oxygen-vacancy–sulfur complex near the interface of an amorphous HfO$_{2}$ film on amorphous SiO$_{2}$, distance from interface 1 into the amorphous HfO$_{2}$: 1.2 Å by DFT-r2SCAN (remark: one site in one model; a metastable level in HSE06; the defect moves or rebonds away from this site; includes a wider rearrangement of the stack; an unsure charge correction; the same calculation in HSE06 missed its lab check) => ε(+5/+4) − E$_{VBM}$, a-HfO$_{2}$ 0.51 eV, ε(+2/+1) − E$_{VBM}$, a-HfO$_{2}$ 1.48 eV, ε(+1/0) − E$_{VBM}$, a-HfO$_{2}$ 0.85 eV
V_O + 2 H near the a-HfO$_{2}$/a-Al$_{2}$O$_{3}$ interface, distance from interface 1 into the amorphous Al$_{2}$O$_{3}$: 0.1 Å by DFT-HSE06 (remark: one site in one model; a metastable level; a nearby site is lower; a lower state of another sort isn't counted; this method missed its lab check) => ε(+2/+1) − E$_{VBM}$, a-HfO$_{2}$ 4.77 eV